compound	system	functional	remark	result
Ru(0001) with one hcp-bound O atom per four top-layer Ru atoms (2×2 periodicity)	C atom (in C12H9Co2O6; bonded to O and Co, and to O and Ru of the surface) of reacted dicobalt hexacarbonyl tert-butylacetylene (split into C12H9Co2O6 (on O and Ru) and H (on Ru)), coverage 0.57 × 10¹⁴ cm⁻²	PBEsol ΔSCF on r2SCAN+rVV10 geometries	not checked against measurements; other products may be lower	core-level C 1s binding-energy shift (relative to C bonded to O and Co in gaseous CCTBA, a mean over 6 such atoms, after adding the adsorbate-free surface's work function) -1.41 eV
clean NiSi(010) (Pnma setting, b the shortest axis)	C atom (bonded to H and 2 C, and to Si of the surface) of adsorbed MgCp2 (with a ligand detached from its metal), coverage 0.89 × 10¹⁴ cm⁻²	r2SCAN ΔSCF on r2SCAN+rVV10 geometries	not checked against measurements; the thin slab distorts; the surface is metastable, as it has a lower form; partly dissociated, with a bond stretched by over 18%; at best metastable, as a reacted form is lower	core-level C 1s binding-energy shift (relative to C bonded to H, 2 C and Mg in gaseous MgCp2, after adding the adsorbate-free surface's work function) -0.88 eV; initial-state part of the C 1s shift (relative to C bonded to H, 2 C and Mg in gaseous MgCp2, after adding the adsorbate-free surface's work function) 1.48 eV; final-state (screening) part of the C 1s shift (relative to C bonded to H, 2 C and Mg in gaseous MgCp2, after adding the adsorbate-free surface's work function) -2.36 eV
clean β-Si<sub>3</sub>N<sub>4</sub>(10-10) surface	C atom (bonded to 3 H and C; C-C 1.53 Å) of intact adsorbed ZnEt2, coverage 0.76 × 10¹⁴ cm⁻²	PBEsol ΔSCF on r2SCAN+rVV10 geometries	not checked against measurements; at best metastable, as a reacted form is lower	core-level C 1s binding-energy shift (relative to C bonded to 3 H and C in gaseous ZnEt2) -1.24 eV
pristine Si<sub>0.5</sub>Ge<sub>0.5</sub>(100) with buckled dimers in a p(2×2) arrangement	C atom (bonded to 3 H and Si; one of 3 alike) of intact adsorbed SiMe3(NMe2), coverage 0.82 × 10¹⁴ cm⁻²	HSE06 ΔSCF on r2SCAN+rVV10 geometries	not checked against measurements; one random arrangement of the alloy	core-level C 1s binding-energy shift (relative to C bonded to 3 H and Si in gaseous SiMe3(NMe2)) -0.09 eV
hydroxylated monoclinic ZrO<sub>2</sub>(-111) surface (4.5 bridging OH/nm²)	C atom (in C9H17N2O3Zr; bonded to 3 H and N; one of 3 alike) of the adsorbed product of the step O-Zr(C5H5)(NMe2)2* + O3 → O-Zr(C5H5)(NMe2)(NMeCH2-OOOH)* (earlier: ZrCp(NMe2)3 binds at O-H and loses NMe2 as HNMe2), coverage 0.75 × 10¹⁴ cm⁻²	HSE06 ΔSCF on r2SCAN+rVV10 geometries	not checked against measurements; the product may have lower forms	core-level C 1s binding-energy shift (relative to C bonded to 3 H and N in gaseous ZrCp(NMe2)3) -0.83 eV
hydroxylated β-Ga2O3(010), with 5.8 terminal OH and 5.8 bridging OH per nm²	C atom (in C2H5O; bonded to 2 H, O and C) of the adsorbed product of the step OH* + EtOH → OEt* + H2O, coverage 0.73 per nm²	PBEsol ΔSCF on r2SCAN+rVV10 geometries	not checked against measurements; the product may have lower forms	core-level C 1s binding-energy shift (relative to C bonded to 2 H, O and C in gaseous EtOH) -1.50 eV
Si(100)-(2×1), with one OH and one H on each dimer, and every OH on the same side of the row	C atom (in C10H10Ni; bonded to H, 2 C and Ni; one of 8 alike) of reacted NiCp2 (inserted into a surface Si-Si bond), coverage 0.85 per nm²	r2SCAN ΔSCF on r2SCAN+rVV10 geometries	not checked against measurements; the surface is metastable, as it has a lower form; other products may be lower	core-level C 1s binding-energy shift (relative to C bonded to 4 H in gaseous CH4) -1.72 eV; initial-state part of the C 1s shift (relative to C bonded to 4 H in gaseous CH4) 1.15 eV; final-state (screening) part of the C 1s shift (relative to C bonded to 4 H in gaseous CH4) -2.87 eV
amorphous SiO2 with 4.1 OH per nm²	C atom (in a molecule with no bond to the surface; bonded to 3 H and C; one of 4 alike) of intact adsorbed SiH3(NiPr2), coverage 0.69 per nm²	r2SCAN ΔSCF on r2SCAN+rVV10 geometries	not checked against measurements; one small patch, and a learned potential made the glass; the surface is metastable, as it has a lower form; at best metastable, as a reacted form is lower	core-level C 1s binding-energy shift (relative to C bonded to 3 H and C in gaseous SiH3(NiPr2)) 0.09 eV; initial-state part of the C 1s shift (relative to C bonded to 3 H and C in gaseous SiH3(NiPr2)) 0.67 eV
hydroxylated (0001) surface of α-Al<sub>2</sub>O<sub>3</sub> with a bridging OH density of 15.3 nm⁻²	C atom (in a molecule with no bond to the surface; bonded to 3 H and Si; one of 3 alike) of intact adsorbed SiMe3(OMe), coverage 0.73 × 10¹⁴ cm⁻²	HSE06 ΔSCF on r2SCAN+rVV10 geometries	not checked against measurements	core-level C 1s binding-energy shift (relative to C bonded to 3 H and Si in gaseous SiMe3(OMe)) -0.80 eV
bare TiN (100) substrate	C atom (bonded to H, 2 C and Ru; one of 5 alike) of intact adsorbed (benzene)(1,3-cyclohexadiene)ruthenium, coverage 0.86 × 10¹⁴ cm⁻²	PBEsol ΔSCF on r2SCAN+rVV10 geometries	not checked against measurements; partly dissociated, with a bond stretched by over 18%	core-level C 1s binding-energy shift (relative to C bonded to H, 2 C and Ru in gaseous Ru(C6H6)(chd), a weighted mean over 9 such atoms, after adding the adsorbate-free surface's work function) -2.39 eV
clean (001)-oriented C54 TiSi<sub>2</sub> surface	C atom (bonded to 3 H and C; 3.2 Å above the adsorbate-free surface's top heavy atom; one of 5 alike) of intact adsorbed W(NtBu)2(NMe2)2, coverage 0.64 × 10¹⁴ cm⁻²	r2SCAN ΔSCF on r2SCAN+rVV10 geometries	not checked against measurements; the thin slab distorts; the surface is metastable, as it has a lower form; partly dissociated, with a bond stretched by over 18%; a bond of the surface opens	core-level C 1s binding-energy shift (relative to C bonded to 3 H and C in gaseous W(NtBu)2(NMe2)2, after adding the adsorbate-free surface's work function) -1.65 eV; initial-state part of the C 1s shift (relative to C bonded to 3 H and C in gaseous W(NtBu)2(NMe2)2, after adding the adsorbate-free surface's work function) 0.13 eV; final-state (screening) part of the C 1s shift (relative to C bonded to 3 H and C in gaseous W(NtBu)2(NMe2)2, after adding the adsorbate-free surface's work function) -1.78 eV
nitrided 4H-SiC/SiO<sub>2</sub> stack with (0001) and (000-1) interfaces	C atom (bonded to 4 Si at 1.94 to 1.96 Å; 1.2 Å from the defect's centre; 0.6 Å into the 4H-SiC from the interface at the C face (000-1) of 4H-SiC) at an O vacancy (charge 0; 0.6 Å into the amorphous SiO2 from the interface at the C face (000-1) of 4H-SiC) in a stack	r2SCAN ΔSCF on HSE06 geometries	atoms' shifts narrowly missed their lab check; one small model of the interface; a lower structure may be missing	core-level C 1s binding-energy shift (relative to the mean line inside the 4H-SiC without the defect) 1.00 eV
aminated monoclinic HfO2(001), with 3.8 bridging NH2 and 3.8 bridging OH per nm²	C atom (in CO2; bonded to 2 O, and to N of the surface) of reacted CO2 (turned into CH2NO2 (with NH2 from the slab, on Hf)), coverage 0.95 per nm²	HSE06 ΔSCF on r2SCAN+rVV10 geometries	not checked against measurements; the surface is metastable, as it has a lower form; other products may be lower; less sure, as electrons probably drifted into a level that the hole pulls down	core-level C 1s binding-energy shift (relative to C bonded to 2 O in gaseous CO2) -3.37 eV
clean (111) surface of copper	C atom (in C2H6N; bonded to 3 H and N; one of 2 alike) of the adsorbed product of the step Ta(NMe2)5 → Ta(NMe2)4* + NMe2*, coverage 1.14 × 10¹⁴ cm⁻²	r2SCAN ΔSCF on r2SCAN+rVV10 geometries	not checked against measurements; the product may have lower forms; the hole is probably overscreened in this small cell	core-level C 1s binding-energy shift (relative to C bonded to 3 H and N in gaseous Ta(NMe2)5, after adding the adsorbate-free surface's work function) -0.49 eV; final-state (screening) part of the C 1s shift (relative to C bonded to 3 H and N in gaseous Ta(NMe2)5, after adding the adsorbate-free surface's work function) -2.18 eV
clean (111) surface of platinum	C atom (in C9H15Pt; bonded to 3 H and Pt; 5.8 Å above the adsorbate-free surface's top heavy atom; one of 2 alike) of the adsorbed product of the step Pt(MeCp)Me3 → C9H15Pt* + H* (Pt(MeCp)Me3 dissociates at a C-H bond of the ring's methyl), coverage 0.94 × 10¹⁴ cm⁻²	PBEsol ΔSCF on r2SCAN+rVV10 geometries	not checked against measurements; the program warned about the relaxation's electronic state; the product may have lower forms; a charge-transfer final state, so the main line may lie higher	core-level C 1s binding-energy shift (relative to C bonded to 3 H and Pt in gaseous Pt(MeCp)Me3, after adding the adsorbate-free surface's work function) 0.38 eV
(111)-oriented CoSi<sub>2</sub> with a bare surface ending in the atomic planes Si, Co, Si	C atom (bonded to H, 2 C and Zr) of intact adsorbed ZrCp(NMe2)3, coverage 0.91 × 10¹⁴ cm⁻²	RPBE ΔSCF on r2SCAN+rVV10 geometries	not checked against measurements; partly dissociated, with a bond stretched by over 18%; a charge-transfer final state, so the main line may lie higher	core-level C 1s binding-energy shift (relative to C bonded to H, 2 C and Zr in gaseous ZrCp(NMe2)3, after adding the adsorbate-free surface's work function) -0.71 eV